Computed values

Formula & Space group & System & experimental value & Theory & Remark & Directional harmonic mean hole mass ⟨1/m$_h$*⟩⁻¹ [m0] & Highest spin moment of any atom [μB] & Elastic strain energy [meV per atom] & Half-trace of the in-plane stress tensor (compression negative) [GPa] \\
\hline
YCrO3 & Pnma & -1% biaxial strain in the (100) plane & unstrained YCrO3 (orthorhombic perovskite, Pnma): ordered moment 3 μB (for Cr, neutron diffraction) & DFT-PBE & not the ground state & 2.402 & 2.752 & 2.234 & -3.011 \\